Simulation summary

Calculations on La2NiAlO6 (R-3) (spins alternating (10-10) planes) with HSE06 yield a magnetic moment of 0.00 μ_B/atom.

Calculations on SrMnAl6 (P4/mmm, tetragonal) with HSE06 yield a magnetic moment of 0.44 μ_B/atom.

With LDA, we obtain for Cu2Sb-type MnAlGe (uniaxially strained by -1% along [100]) a magnetic moment of 0.66 μ_B/atom. In experiments on unstrained MnAlGe (Cu2Sb type, P4/nmm), the saturation moment per atom is 0.567 μB.

Calculations on PuIn2 (Cmmm, orthorhombic) (+1.5% biaxial strain parallel to (100)) with HSE06 (remark: not the ground state) yield a magnetic moment of 0.00 μ_B/atom.

With N12-SX, we obtain for ZnCuAl4O8 (F-43m, cubic) (under an applied pressure of 8 GPa) a magnetic moment of 0.07 μ_B/atom.

With PBEsol, we obtain for FeRh3Al2 (P4/mmm) (-1.6% biaxial strain in the (001) plane) a magnetic moment of 0.66 μ_B/atom.

With r²SCAN, we obtain for EuCuSF (P4/nmm, tetragonal) (ε = +2% along [001], all other strain components zero) a magnetic moment of 1.75 μ_B/atom.

Calculations on Pt4CoAl5 (P4/mmm, tetragonal) (applied [001]–[100] shear of +4.5%) with HSE06 yield a magnetic moment of 0.12 μ_B/atom.

Calculations on Fe3PtPdNi7 (Fmmm) (Fmmm order with 100% unlike pairs) with r²SCAN yield a magnetic moment of 1.30 μ_B/atom.

Calculations on GdNiO2 (P4/mmm, tetragonal) with PBEsol yield a magnetic moment of 1.73 μ_B/atom.

Calculations on Bi2RuFeO6 (P4/mmm, tetragonal) with r²SCAN+rVV10 yield a magnetic moment of 0.62 μ_B/atom.

Calculations on Mn2Ge (P63/mmc, hexagonal) (uniaxially strained by -3% along [0001]) with PBEsol+SOC yield a magnetic moment of 1.24 μ_B/atom.

Calculations on Ru2Ge (P63/mmc) with PBEsol yield a magnetic moment of 0.26 μ_B/atom.

With HSE06, we obtain for SrCuMnGe2 (I-4m2, tetragonal) a magnetic moment of 0.83 μ_B/atom.

Calculations on Fe2In (P-3m1, trigonal) with HSE06 yield a magnetic moment of 1.86 μ_B/atom.

Calculations on MnCoZn2 (P4/mmm, tetragonal) with rMS-RPBEl yield a magnetic moment of 1.25 μ_B/atom.

With PBEsol+SOC, we obtain for UPb (P4/mmm, tetragonal) a magnetic moment of 1.31 μ_B/atom.

With r²SCAN, we obtain for Na2US3 (C2/m, monoclinic) a magnetic moment of 0.33 μ_B/atom.

With PBEsol+U, we obtain for K3MnO4 (I-42m, tetragonal) a magnetic moment of 0.25 μ_B/atom.

Calculations on WV3O8 (P2/m, monoclinic) with r²SCAN+rVV10 yield a magnetic moment of 0.35 μ_B/atom.

With r²SCAN, we obtain for CsMnC3N3 (Fm-3m, cubic) (uniaxially strained by -1.5% along [111]) a magnetic moment of 0.12 μ_B/atom.

With HSE06, we obtain for Ti2NbMoSe8 (Cm, monoclinic) (+1.5% biaxial (100) strain at constant perpendicular cell length) a magnetic moment of 0.09 μ_B/atom.

With EV93, we obtain for Nb3Co3Pt2 (Pmm2, orthorhombic) a magnetic moment of 0.44 μ_B/atom.

With r²SCAN, we obtain for VCuO2 (P63/mmc, hexagonal) (fixed ScCuO2 cell) a magnetic moment of 0.50 μ_B/atom.

With LDA, we obtain for Mo2VSe2Te4 (P3m1) a magnetic moment of 0.09 μ_B/atom.

With LDA, we obtain for BaIrSiO6 (P312, trigonal) (applied [0001]–[11-20] shear of +2.25%) a magnetic moment of 0.08 μ_B/atom.

Calculations on Fe3CoPd4 (C2/m, monoclinic) with r²SCAN yield a magnetic moment of 1.59 μ_B/atom.

With TM, we obtain for MnIrBi3 (Cmmm, orthorhombic) a magnetic moment of 0.76 μ_B/atom.

Calculations on L12 TiCo3 (Pm-3m) (-3% biaxial strain in the (110) plane) with MVS (remark: doubtful) yield a magnetic moment of 0.69 μ_B/atom.

Calculations on Hf2CoIn (P4/mmm) (spins ferromagnetic) with HSE06 yield a magnetic moment of 0.32 μ_B/atom.

With r²SCAN+rVV10, we obtain for Ru4Ag2CuNi5 (Cm, monoclinic) (Cm-ordered, unlike-pair fraction 44%) a magnetic moment of 0.93 μ_B/atom.

With TM, we obtain for Mn6BGe2 (P-62m) a magnetic moment of 1.89 μ_B/atom.